According to one-shot HSE06 on r2SCAN+rVV10 orbitals and geometries, a free-standing (100) film of 8 cation layers cut from tetragonal (P42/nmc) ZrO2 (indexed on a 3.6 × 3.6 × 5.2 Å cell, with 3 × (O added as a peroxide) on each face per 37 Å² cell) (remark: not checked against measurements; it may have no barrier to the lower form; only metastable; the k-mesh can miss a band edge) has an electron affinity from the bulk CBM, averaged over both surfaces of 1.79 eV.
At the r2SCAN ΔSCF on r2SCAN+rVV10 geometries level, a surface O atom (bonded to H and 2 Al, and to Ti of the adsorbate; donating 2 H bonds to O; level with the adsorbate-free surface's top heavy atom; one of 3 alike) beside intact adsorbed TiBr4 on hydroxylated α-Al2O3(0001), with 15.3 bridging OH per nm² (coverage 0.73 per nm²) (remark: its lab check passed, but had no case like this) shows a binding energy Eb of the oxygen 1s level with respect to the vacuum level of the surface without adsorbates (calibrated to one measured line) of 535.98 eV, a XPS chemical shift of O 1s from the substrate component of 1.74 eV, an initial-state O 1s chemical shift referenced to the substrate signal of 1.60 eV and a core-hole screening contribution to the O 1s BE shift relative to the substrate signal of 0.14 eV.
At the transition-state theory on r2SCAN+rVV10 level, tricarbonyl(trimethylenemethane)ruthenium adsorbed on a full inhibitor layer of methanesulfonic acid (bound by MeSO3H + NH2* → CH3SO3* + NH3; 3.4 per nm²) on a-Si3N4 with 4.3 NH2/nm² and 4.3 NH/nm² (simulation cell cross-section 1.16 nm²) (remark: not checked against measurements; one patch of a glass that a learned potential made; the slab has a lower form; with estimated vibrations) shows a molecular desorption activation energy from the local Arrhenius slope at 250 °C of 0.56 eV, a lg(A/s⁻¹) for desorption of the undissociated molecule, T = 250 °C of 17.6, a common logarithm of k_des in s⁻¹ for the molecularly adsorbed species leaving intact at 150 °C of 10.8, a common logarithm of k_des in s⁻¹ for the molecularly adsorbed species leaving intact at 250 °C of 12.1 and a common logarithm of k_des in s⁻¹ for the molecularly adsorbed species leaving intact at 350 °C of 13.0.
According to r2SCAN with HSE06 band edges, Ge-site In in rutile GeO2 (growth conditions chosen to minimise the dopant's formation energy, chemical potentials of -3.03 eV (In) and -3.25 eV (Ge) referenced to the elements) (remark: not checked against measurements) has a defect formation energy of the -1 charge state for EF at the valence band edge of 3.62 eV and a defect formation enthalpy with the Fermi energy at midgap of 1.74 eV.
At the r2SCAN+rVV10 level, the reaction Ru(C5H5)* + H2 → RuH(C5H5)* + H* (with that H on an atom that held the fragment) on amorphous SiO2 with 4.1 OH per nm², carrying the product of O-H* + RuCp2 → O-Ru(C5H5)* + CpH (simulation cell cross-section 1.45 nm²) (remark: one patch of a glass that a learned potential made; the precursor's own reaction is doubtful; the slab has a lower form) shows a dTS(H–O) of the bond formed in the reaction of 1.16 Å, a dTS(Ru–H) of the bond formed in the reaction of 1.73 Å, a H-H distance at the transition state, for a bond that the reaction breaks of 1.12 Å and a lower bound on the magnitude of the imaginary vibrational frequency at the transition state of 480 cm-1.
At the DFT (r2SCAN) level, an O atom (bonded to 1 In, 1 Ga and 2 Zn; 3.08 Å from the defect) at interstitial H (charge +1; as a hydroxyl; nearest metals Ga at 2.5 Å, Zn at 2.7 Å, In at 2.9 Å, Ga at 3.0 Å and In at 3.0 Å) in a-InGaZnO4 at a low density of 5.24 g/cm³ (remark: such values missed their lab check; a learned potential made the glass; the sign means little, as η is near 1) shows a ¹⁷O C_Q of -1.83 MHz and an EFG asymmetry parameter η of 0.93.
At the r2SCAN+rVV10 level, rocksalt-structured Al0.75Sc0.25N with 8.33% of its cation sites taken by Zn and 8.33% by Si (zero stress, one Al28Sc12Si4Zn4N48 special quasirandom structure (SQS)) shows a Bader charge of Al (average) of 2.53 e, a Bader charge of Sc (average) of 1.89 e, a Bader charge of Zn (average) of 1.15 e, a Bader charge of Si (average) of 3.08 e and a Bader charge of N (average) of -2.30 e.
According to LAK on r2SCAN geometries, an O atom (bonded to 3 In at 2.06 to 2.12 Å) in non-crystalline In–Ga–Zn oxide with [In]:[Ga]:[Zn] = 4:2:3 (undefected host, quenched structure no. 4) (remark: such values missed their lab check; a learned potential made the glass) has a ¹⁷O C_Q of 4.80 MHz.
At the r2SCAN+rVV10 level, wurtzite Al0.75Sc0.25N with 8.33% B on the cation sublattice ((0001) layer, +1% biaxial strain, one quasi-random Al32Sc12B4N48 structure, lowest polarization-inversion path found with no constraint on the path, 48 formula units) shows a cell volume per cation at the saddle point of 21.98 Å3, a transition-state c/a ratio of 1.495 and a calculated bandgap energy (at the transition state) of 3.0 eV.
According to ωB97M-V/SMD//B3LYP-D4 with no outer waters, the monoanion [SiF4(OH)]⁻ in water solution (singlet trigonal-bipyramidal complex) has a lowest Si–F WBI of 0.51, a highest silicon–fluorine Wiberg bond order of 0.58 and a Si–OH Wiberg bond index of 0.72.
At the r2SCAN+rVV10 level, a single Co atom on unsupported monolayer hexagonal BN with one B vacancy at 6% equibiaxial tensile strain (at the relaxed adatom position) (remark: this method missed its lab check) shows a d⊥ from the sheet mid-plane of 0.01 Å.
At the PBEsol on HSE06 geometries level, In-site Mg in bixbyite In2O3 (0 charge state, spin-1/2, at the In site with 6 O neighbors at an average distance of 2.19 Å, near-C2 symmetry) (remark: a lower, rearranged state exists) shows a N↑ − N↓ summed over all In atoms of -0.01 electrons, a N↑ − N↓ summed over all Mg atoms of -0.01 electrons and a N↑ − N↓ summed over all O atoms of 1.01 electrons.
According to transition-state theory on r2SCAN-D4//PBE0-D3(BJ), the gas-phase reaction Te(OMe)2 + H2O → Te(OH)(OMe) + MeOH (remark: not checked against measurements; the barrier from the reactants' complex may be much higher) has a log10 of the effective first-order rate constant in s⁻¹ for 100 Pa of coreactant at 200 °C of -2.0, a log10 of the effective first-order rate constant in s⁻¹ for 100 Pa of coreactant at 300 °C of -1.3 and a log10 of the effective first-order rate constant in s⁻¹ for 100 Pa of coreactant at 400 °C of -0.7.
At the PBEsol on HSE06 geometries level, the model's only O atom bonded to two Si and one Al in the amorphous Al2SiO5 in a stack of Al2SiO5 on GaN(0001) (remark: atoms' shifts narrowly missed their lab check; one small model of the interface) shows an O 1s binding energy shift in the initial-state approximation, relative to the average binding energy in the interior of the amorphous Al2SiO5 of 0.02 eV.
At the optB88-vdW//rev-vdW-DF2 level, Rh(111) with adsorbed CH3C(CH)OH (remark: the same calculation in rev-vdW-DF2 missed its lab check) shows a formation energy (gas-phase references: CH4, H2O, H2) of 2.38 eV.
At the transition-state theory on optB88-vdW//r2SCAN+rVV10 level, the reaction BuSH → SBu* + H* (by S-H scission, on the surface's metal atoms; BuSH = butanethiol) on Ru(0001), with a quarter layer of O in hcp hollows (2×2) (1.01 nm² cell, gas at 10 Pa) (remark: r2SCAN+rVV10 missed its lab check on sticking probabilities; with estimated vibrations) shows an Arrhenius activation energy of the surface reaction starting from the adsorbed state at 250 °C of 0.50 eV, a log10 k_fwd (k_fwd in s⁻¹, adsorbed reactant) at 250 °C of 8.3, a log10(k_−1/s⁻¹) for the reverse step at 250 °C of 3.8 and a log10 of the reactive sticking probability at 250 °C of 0.0.
At the r2SCAN+rVV10 level, a free-standing (001) film of 6 cation layers cut from polar orthorhombic (Pca21) Hf0.5Zr0.5O2 (polar axis c, Hf and Zr in alternate planes, 1×2 cell, with 1 × (OH⁻ added on the positive face and H⁺ added on the negative face) per 53 Å² cell) (remark: the same calculation in HSE06 missed its lab check; sensitive to the arrangement of H; the k-mesh can miss a band edge) shows an E_vac − E_VBM(bulk) at the positive polar surface of 8.07 eV and an ionization energy (IE) from the bulk VBM at the face with negative polarization charge of 7.03 eV.
At the PBE0-D3(BJ)/SMD//B3LYP-D4 level, Si–O bond cleavage in the silicon oxynitride cluster model Si(NH2)2(OH)-OSiH3 by HF2⁻ in aqueous solution (plus 3 explicit H2O, etchant conc. 1 M, proceeding associatively) (remark: this method missed its lab check) shows a relative Gibbs energy of the pre-reactive complex (25 °C, separated reactants as zero) of 12.0 kJ mol⁻¹, an activation free energy from the separated reactants to the first transition state (Si–F bond formation) at 25 °C of 38.3 kJ mol⁻¹, a ΔG(INT1, adduct) at 25 °C relative to separated reactants of -27.2 kJ mol⁻¹, a G(TS2) − ΣG(isolated reactants) for the Si–O bond-forming step at 25 °C of 47.9 kJ mol⁻¹, a G(INT2, adduct) − G(separated reactants) at 25 °C of 29.9 kJ mol⁻¹ and a ΔG(separated reactants → TS3) at 25 °C with 2 H transfers in TS3 of 28.3 kJ mol⁻¹.
At the rev-vdW-DF2 level, the surface reaction CH2CH* + O* ⟶ CH2C* + OH* on the W(110) slab shows a C-H bond length in the transition state (breaking bond) of 1.59 Å, a forming H-O bond distance at the TS of 1.24 Å, an absolute value of the transition-state imaginary frequency, frozen slab of 1523 cm-1, a total net Bader charge of the adsorbed species in the TS geometry of -1.95 e and a ZPE correction to the forward barrier of -0.13 eV.
According to HSE06 (partly with r2SCAN force constants) + T-matrix and Boltzmann transport, Hf-site La in monoclinic HfO2 (q = -1, w/o free-carrier scattering, directional avg.) (remark: the same calculation in r2SCAN missed its lab check on dopants that give free carriers; the defect's scattering is probably a little low; the host's anharmonic force constants fit less well than usual) has a defect concentration nd that lowers κL by 10% at room temperature of 5.2e+19 per cm³ and a defect concentration nd that lowers κL by 50% at room temperature of 8.1e+20 per cm³.
According to LAK on r2SCAN geometries, an O atom (bonded to 1 In and 3 Zn; 3.48 Å from the defect) at an O vacancy holding one H (charge -1; as H on metal; the missing O was bonded to 1 In and 3 Zn; nearest metals Zn at 1.5 Å, Zn at 1.7 Å, Zn at 1.8 Å, Zn at 2.6 Å and Zn at 2.9 Å) in amorphous In-Zn oxide (In:Zn = 1:3) (remark: such values missed their lab check; a learned potential made the glass; metals trap two of the electrons, and in HSE06 such forms are almost never as stable as charge +1; the sign means little, as η is near 1) has a ¹⁷O C_Q of -2.15 MHz.
At the r2SCAN+rVV10 level, a single Ge adatom on bare Si(100), with buckled dimers (p(2×2)) (remark: probably depends on the cell's size) shows a closest Si separation at the energetically most favourable adsorption site of 2.45 Å, a vertical distance above the outermost atom of the clean surface, at the minimum-energy site of 0.74 Å, a Bader charge in the ground-state adsorption site of 0.10 e and a magnitude of the adatom's Hirshfeld magnetic moment (spin only) at the lowest-energy site of 0.01 Bohr magnetons.
At the HISS level, ordinary Al–O bond in the vicinity of the interface of amorphous Al2O3 on amorphous In3GaZn2O8 (2.8 Å into the amorphous Al2O3 from interface 2, total charge 0, reaction: Al-O + H2O → Al-OH + H-O) (remark: one path at one site in one model; the bonds that change differ from those named; may include a change elsewhere in the stack; not checked against measurements) shows an activation barrier in the forward direction of 0.42 eV, a reverse energy barrier of 0.20 eV and a reaction energy of 0.22 eV.
According to B2GP-PLYP-D3(BJ)//ωB97X-D3(BJ), the gas-phase dissociative ionization e⁻ + TiCl2(NMe2) → TiCl2 + NMe2⁺ + 2 e⁻ (remark: not checked against measurements; a ground state's spin is unsure; the ion is taken intact, though it has a lower isomer) has a thermodynamic energy threshold E_thr at 0 K of 12.34 eV.
At the r2SCAN+rVV10 level, polar orthorhombic (Pca21) Hf0.5Zr0.5O2 with Sc on 12.5% of the cation sites and compensating vacancies on 3.12% of the O sites ((001) film at -2% biaxial strain, one quasi-random Hf14Zr14Sc4O62 cell) (remark: the polar phase is strongly distorted) shows an effective CN of Sc of 6.3, a mean bond distance of Sc to its bonded neighbours of 2.121 Å, an effective CN of Hf of 6.7, a mean bond distance of Hf to its bonded neighbours of 2.111 Å, an effective CN of Zr of 6.6 and a mean bond distance of Zr to its bonded neighbours of 2.130 Å.
According to DFT (LDA), the polar o-phase of HfO2 (Pca2_1) with Si substituting 6.25% of the cations and 1.56% of the O sites left vacant without charge compensation (mechanically free, single Hf30Si2O63 SQS, monodomain, long axis as 1, polarization as 3, sign of P taken from the fluorite reference) (remark: not checked against measurements) has an elastic stiffness C44 of 91 GPa, an elastic stiffness C55 of 73 GPa and an elastic stiffness C66 of 117 GPa.
At the B2GP-PLYP-D3(BJ)//ωB97X-D3(BJ) level, gaseous Mo(acac)2 (name: bis(acetylacetonato)molybdenum) (remark: not checked against measurements) shows an ionization energy without geometry relaxation of 6.50 eV, a first adiabatic ionization energy of 5.88 eV and a VEA of 0.05 eV.
At the PBE0-D3(BJ)//ωB97X-D3(BJ) level, the gas-phase electron-impact dissociative ionization PF2Cl + e⁻ → Cl⁺ + PF2 + 2e⁻ (remark: not checked against measurements) shows a thermodynamic energy threshold E_thr at 0 K of 16.62 eV.
According to r2SCAN + Boltzmann transport with a constant mean free path, HfMoSi in Pnma (r2SCAN structure, axes b < a < c) (remark: this method missed its lab check; a component's sign depends on the scattering that is assumed; the bands' parts of the mean Hall coefficient nearly cancel, so unequal scattering could change even its sign) has an ordinary low-field Hall coefficient RH for B ∥ a at 295 K (negative for electrons) of 1.39 ×10⁻¹⁰ m³/C, an ordinary Hall coefficient R0 at 295 K in a weak field parallel to b (negative for electron-like carriers) of -4.72 ×10⁻¹⁰ m³/C, a low-field ordinary Hall coefficient RH at 295 K for B ∥ c of 0.353 ×10⁻¹⁰ m³/C and an orientation-averaged normal Hall coefficient at 295 K (low field, negative for n-type conduction) of -0.992 ×10⁻¹⁰ m³/C.
According to scalar-relativistic Hartree-Fock, the isolated neutral Xe–Ir diatomic system (ΔE = E_pair − ΣE_atom, lowest electronic state identified) (remark: not checked against measurements) has an interatomic potential at 0.4 Å of 8814.4 eV, an interatomic potential at 0.45 Å of 6138.7 eV, an interatomic potential at 0.5 Å of 4432.8 eV, an interatomic potential at 0.6 Å of 2480.7 eV, an interatomic potential at 0.7 Å of 1441.0 eV and an interatomic potential at 0.8 Å of 862.8 eV.
At the DFT (r2SCAN) level, an In atom (neighbours O at 2.08, 2.09, 2.11, 2.22 and 2.34 Å; nearest metal Ga at 3.13 Å; 2.48 Å from the defect) at an O vacancy (charge +1; the missing O was bonded to 3 In and 1 Zn; nearest metals Zn at 1.8 Å, In at 2.2 Å, In at 2.3 Å, In at 2.5 Å and In at 3.6 Å) in amorphous In-Ga-Zn oxide (In:Ga:Zn = 5:1:3) (remark: not checked against measurements; a learned potential made the glass; it may ionize in a larger cell; this method's Ga and In couplings were 30 to 70% too small in two measured radicals; the isotropic part lacks core polarization; this form is never the stable one in HSE06) shows a ¹¹⁵In isotropic hyperfine coupling constant of 120 MHz, an A_min(¹¹⁵In) (hyperfine principal value of smallest magnitude) of 118 MHz, an intermediate-magnitude principal value of the ¹¹⁵In hyperfine tensor of 118 MHz and a strongest principal hyperfine coupling to the indium-115 nucleus of 125 MHz.
At the r2SCAN+rVV10 level, Hf0.5Zr0.5O2 (monoclinic, P21/c) (epitaxially strained to the (101) plane of the polar phase at -1% biaxial strain, in its own lowest-energy orientation, single Hf16Zr16O64 SQS) (remark: not checked against measurements; the monoclinic phase is strongly distorted) shows an orientationally averaged static dielectric constant, clamped cell of 42.9, a static permittivity normal to the film (at fixed strain, with its long axis at about 45° to the film's normal, its twofold axis in the film's plane and the normal within its acute angle) of 32.0, a one third of the trace of the optical dielectric tensor of 4.70, a lowest principal clamped static permittivity ε^S of 16.5, an intermediate principal static dielectric constant (strain-clamped) of 27.1 and a largest principal low-frequency dielectric constant, clamped (fixed strain) of 85.0.